| compound | symmetry | case | theory | remark | result |
|---|---|---|---|---|---|
| Y4Al3Zn3 | Amm2 | - | HSE06 | - | DOS within ~0.4 eV of E_F 0.514 states/eV per atom |
| TaCo2Cu | P4/mmm | Sc_Ta, site fraction 1/8 | r2SCAN+SOC | doubtful: the average over energy may be far from the value at the Fermi level itself, and can even change the other way | DOS within ~0.4 eV of E_F 0.586 states/eV per atom |
| In3NSb2 | I-4m2 | neutral V_In (next to 4 Sb), 30-atom supercell | HSE06 | - | DOS within ~0.4 eV of E_F 0.176 states/eV per atom |
| Ru2Co3Ni5 | P3m1 | Pt_Ni (site 4 of 5), Pt doping level: 20% | optB88-vdW | - | DOS within ~0.4 eV of E_F 1.311 states/eV per atom; degree of spin polarisation around E_F -36.72 %; total spin moment per cell 6.873 Bohr magnetons; maximum site-projected spin moment 1.741 Bohr magnetons |
| RuIr2Si2 | P-3m1 | - | r2SCAN+SOC | - | DOS within ~0.4 eV of E_F 0.543 states/eV per atom |
| Zr2Pd9Zn | P4/mmm | - | r2SCAN+SOC | - | DOS within ~0.4 eV of E_F 0.461 states/eV per atom |
| δ-WN | - | La_W, La doping level: 5.56% | r²SCAN | - | DOS within ~0.4 eV of E_F 0.247 states/eV per atom |
| Ca3ZnAl3Sn2 | P31m | neutral Zn_i, 27-atom supercell | r²SCAN | - | DOS within ~0.4 eV of E_F 0.320 states/eV per atom |
| MgLa2Ge2 | P4/mbm | neutral V_Mg, 30-atom supercell | LDA | - | DOS within ~0.4 eV of E_F 0.496 states/eV per atom |
| Pd8In2Bi | Cmmm | Sn_In, site fraction 1/6 | rev-vdW-DF2 | - | DOS within ~0.4 eV of E_F 0.448 states/eV per atom |
| Ti2TaGe2 | P4/mbm | - | MS2 | - | DOS within ~0.4 eV of E_F 0.483 states/eV per atom |
| BaMg2Au2 | I4/mmm | neutral Au interstitial, 25-atom cell | HSE12 | - | DOS within ~0.4 eV of E_F 0.411 states/eV per atom |
| ordered In0.5Ga0.375Al0.125Se | P-42m | - | r2SCAN+SOC | - | DOS within ~0.4 eV of E_F 0.118 states/eV per atom |
| Ca5SbP2 | Fmmm | Se_P, site fraction 1/8 | r2SCAN+SOC | - | DOS within ~0.4 eV of E_F 0.272 states/eV per atom |
| Ta2W3 | R-3m | - | HSE06 | - | DOS within ~0.4 eV of E_F 0.418 states/eV per atom |
| Y3Sb2S | P-3m1 | Pb_Sb, site fraction 1/8 | r2SCAN+rVV10+SOC | - | DOS within ~0.4 eV of E_F 0.279 states/eV per atom |
| ordered NbW0.5Mo0.5Se4 | P3m1 | vanadium replacing niobium (site 1 of 2), site fraction 1/8 | r2SCAN+rVV10 | - | DOS within ~0.4 eV of E_F 0.209 states/eV per atom; degree of spin polarisation around E_F -16.66 %; maximum site-projected spin moment 1.516 Bohr magnetons |
| TiPt5P | P4/mmm | - | HSE06 | - | DOS within ~0.4 eV of E_F 0.413 states/eV per atom |
| ZrNb2N3 | R32 | C_N, C doping level: 16.7% | rev-vdW-DF2 | - | DOS within ~0.4 eV of E_F 0.372 states/eV per atom |
| TaVAl6 | P4/mmm | Ti_Ta, site fraction 1/4 | HSE06 | - | DOS within ~0.4 eV of E_F 0.166 states/eV per atom |
| ordered PtS0.25Se1.25Te0.5 | P1 | neutral V_Pt (site 1 of 4), 24-atom supercell | OFR2 | - | DOS within ~0.4 eV of E_F 0.316 states/eV per atom |
| Ga2B5P6Sb | R3m | - | PBEsol | - | DOS within ~0.4 eV of E_F 0.071 states/eV per atom |
| AgGa7 | Fm-3m | Si_Ga (next to 12 Ga), site fraction 1/28 | r2SCAN+SOC | doubtful | DOS within ~0.4 eV of E_F 0.368 states/eV per atom |
| MgLa2Sn8 | P4/mmm | neutral V_Sn (site 2 of 3), 33-atom supercell | HSE06 | - | DOS within ~0.4 eV of E_F 0.459 states/eV per atom |